## Ga3AlP4 (P-43m), W on Al's site, an ordered alloy, with the pure elements as reservoirs
HSE results
remark: a hybrid suits this metal reservoir poorly; not checked against measurements
formation energy ΔE_f with the Fermi level at the center of the bandgap: 3.69 eV
ground-state defect charge for E_F − E_V = E_g/2: 1 e
formation energy at the VBM for charge state +1: 2.55 eV
formation energy at the VBM for charge state 0: 3.73 eV
formation energy at the VBM for charge state -1: 5.41 eV